compound & space group & system & method & result & experiment \\
\hline
CuBe2BS4 & Pmn2_1 & - & PBEsol & high-frequency dielectric constant ε_∞ 6.79; frequency of the lowest-lying optic mode at the zone centre 97 cm⁻¹; maximum phonon frequency ω_max at Γ (with NAC) 713 cm⁻¹; average frequency of the IR-active modes 569 cm⁻¹ & - \\
FeSeS & P21/c & - & r2SCAN+rVV10 & net spin moment 0.00 μB/atom & - \\
In2TeS5 & Pnma & (201) face & r2SCAN+rVV10 & surface energy σ 0.42 J m⁻² & - \\
Ta2WCN2 & P3m1 & - & r2SCAN & theoretical band gap E_g 0.00 eV & - \\
YThAs2 & I4_1/amd & - & r2SCAN+rVV10 & ΔE_f -1.72 eV/atom & - \\
Tm2NiGe6 & Cmce & - & r2SCAN & atomic volume 18.4 A^3/atom & - \\
HfTaN & P3m1 & - & r2SCAN, harmonic & r2SCAN frequency of the lowest optical mode at Γ (negative values denote imaginary frequencies) 109 cm⁻¹; largest vibrational wavenumber at the Brillouin-zone centre (r2SCAN, LO shift omitted) 530 cm⁻¹; minimum r2SCAN phonon frequency at cell-doubling zone-boundary points (negative if imaginary) 75 cm⁻¹; r2SCAN most negative phonon frequency (0 if no imaginary modes) 0 cm⁻¹; maximum phonon wavenumber at the r2SCAN level 563 cm⁻¹; ⟨ω_ph⟩ (r2SCAN) 273 cm⁻¹ & - \\
YCuAsO & P4/nmm & wavelength: 1064, thickness: 10 & r2SCAN, for the best-conducting or the mean polarisation & energy of the lowest-lying plasmon mode for the most conducting or the mean polarization 1.78 eV & - \\
Lu2Y & P6/mmm & - & r2SCAN & largest atomic magnetic moment 0.16 Bohr magnetons; saturation magnetisation μ_0M_s 0.00 T; absolute value of the spin polarization at E_F 0.00 %; energy change from FM to the most stable non-FM ordering -17 meV per magnetic atom & - \\
NaPb2 & P-3m1 & - & a learned potential, on a structure that the potential relaxed and DFT didn't & mean atomic volume of the structure optimised with a machine-learned potential and not with DFT 28.40 A^3/atom; E_f (MLIP energy and geometry, not DFT-relaxed) -0.147 eV/atom; MLP-predicted formation energy with respect to competing phases for a structure relaxed by the MLP only, without DFT 14 meV per atom & - \\
La2MgNS2 & P-3m1 & - & r2SCAN+rVV10 & net spin moment 0.00 μB/atom & - \\
Hf5Ta7C8 & R3m & - & r2SCAN & shear modulus G 176 GPa; elastic modulus 427 GPa & - \\
LaLu(BO3)2 & P2_1/m & (210) face & r2SCAN & surface energy σ 0.66 J m⁻² & - \\
ZnO & P63mc & temperature: 300 & Boltzmann equation in PET-MAD, on a structure that the potential relaxed and DFT didn't & relative coherence contribution to the lattice thermal conductivity at 300 K (BTE, machine-learned potential) 0.67 %; four-phonon scattering fraction for heat-carrying phonons at 300 K (BTE, MLIP) 12.0 %; κ-weighted median phonon MFP (MLIP, BTE, 300 K) 90.4 nm; a-axis lattice thermal conductivity at 300 K (BTE, machine-learned potential) 42.81 W/m·K; MLIP-based phonon thermal conductivity in the b direction at 300 K from Boltzmann transport theory 42.81 W/m·K; lattice contribution to the c-axis thermal conductivity at 300 K from Boltzmann transport theory with a machine learning potential (MLP) 38.45 W/m·K & ZnO (wurtzite, P63mc): thermal conductivity = 60 W/(m K) (in the basal plane), thermal conductivity = 69 W/(m K) (along c) \\
AlSi2ON3 & P2_1/m & - & PBEsol & atomic volume 10.9 A^3/atom & - \\
Pd5P8S2 & P21/c & carriers: electrons & HSE06 & smallest HSE06-calculated vertical energy difference between the electron band and the next band near the CB edge 0.00 eV; smallest vertical energy difference, up to 5 eV, between the electron band and the next band near the conduction band edge in HSE06 0.00 eV & - \\
beta-Bi2O3 & - & - & r2SCAN with the gap of HSE06, with independent particles & n_max at 633 nm 2.47 & - \\
Li2FeRhO4 & P2/m & - & r2SCAN+U & largest atomic magnetic moment 3.99 Bohr magnetons; saturation magnetisation μ_0M_s 0.00 T; energy change from FM to the most stable non-FM ordering -3 meV per magnetic atom & - \\
Al8C5S2 & P-3m1 & - & rev-vdW-DF2 & net spin moment 0.00 μB/atom & - \\
TlNbO2F2 & Pc & - & r2SCAN+rVV10 & shear modulus G 23 GPa; elastic modulus 61 GPa & - \\
Ti4In2CN & P-3m1 & (0001) surface & PBEsol & surface energy σ 1.99 J m⁻² & - \\
ScHS & P6_3/mmc & - & r2SCAN & ΔE_f -1.51 eV/atom & - \\
MgMo2B2 & P4/mbm & - & r2SCAN & ΔE_f -0.21 eV/atom & - \\
Zr6TiN6H2 & R3m & - & isotropic Eliashberg theory in r2SCAN & superconducting critical temperature T_c from the isotropic Eliashberg equations 0.0 K & - \\